DFT results

With DFT (PBEsol), we obtain for hexagonal V2InC (vanadium indium carbide) [P63/mmc] a resistivity from phonons at 300 K (in the basal plane) of 18.82 μΩ cm, a resistivity from phonons at 300 K (along c) of 27.74 μΩ cm, an electron-phonon coupling constant λ of 0.266 and an electrons' mean free path at 300 K of 6.562 nm.
With DFT (r2SCAN), we obtain for lithium niobite (LiNbO2) (+1% axial strain in the [11-20] direction) a mean transverse strain of -0.189 %.